We ran HSE06 on r2SCAN geometries on an O atom (bonded to 2 Ga and 1 Zn; to 2 Ga and 2 Zn without the defect; 3.46 Å from the defect) at interstitial H (charge +1; as a hydroxyl; nearest metals Ga at 2.4 Å, Zn at 2.4 Å, Ga at 2.7 Å, Ga at 2.7 Å and Zn at 2.9 Å) in amorphous Ga-Zn oxide (Ga:Zn = 1:1) (remark: such values missed their lab check; a learned potential made the glass; includes a lasting rearrangement of the glass) and found that its quadrupole coupling C_Q of ¹⁷O is 5.21 MHz.